First-principles data

## free-standing (111) slab of polar orthorhombic (Pca21) Hf0.5Zr0.5O2 with 5 cation layers, polar axis c, Hf and Zr in alternate planes, with 4 × (O replaced by 2 F) on each face per 45 Å² cell
r²SCAN+rVV10 results
remark: not checked against measurements
average cation Bader charge in cation layer 1 (counted from the positive polar surface): 2.73 e
average cation Bader charge in cation layer 2 (counted from the positive polar surface): 2.68 e
average cation Bader charge in cation layer 3 (counted from the positive polar surface): 2.67 e
average cation Bader charge in cation layer 4 (counted from the positive polar surface): 2.68 e
average cation Bader charge in cation layer 5 (counted from the positive polar surface): 2.75 e

## (0001) surface of fluorinated α-Al2O3, 15.3 F atoms/nm², ligand transfer F* + BCl3 → Cl* + BFCl2, which hands Cl to a top Al atom (originally bonded to 3 O and 3 F), 1.37 nm² cell
r²SCAN+rVV10 results
zero-point energy correction to the activation barrier, relative to the adsorbed state: -0.02 eV
ZPE correction to E_TS (referenced to separated reactants): -0.01 eV
zero-point energy correction to the pre-reaction adsorption energy: 0.01 eV

## one Al atom on a free-standing h-BN monolayer with a four-atom vacancy (one N atom plus its three nearest neighbors removed)
RPBE on r²SCAN+rVV10 geometries results
remark: the same calculation in r2SCAN+rVV10 missed its lab check
E_ads at the most favorable site, referenced to the isolated atom, positive for binding: 6.81 eV
ΔE_min (ref. adatom on pristine sheet): -6.85 eV

## [Ag(C6H5N3)(H2O)3]⁺ cation in water, roughly tetrahedral, singlet, ligand bound by 1 ring N, protonated at ring N; ligand, in any protonation state: benzotriazole
ωB97M-V/SMD//B3LYP-D4 with no outer waters results
remark: a structure keeps a stray imaginary mode
Wiberg bond index (WBI) for Ag–N(ligand ring): 0.21
lowest Ag–H2O bond order (Wiberg): 0.04
max Wiberg BO for Ag–aqua bonds: 0.11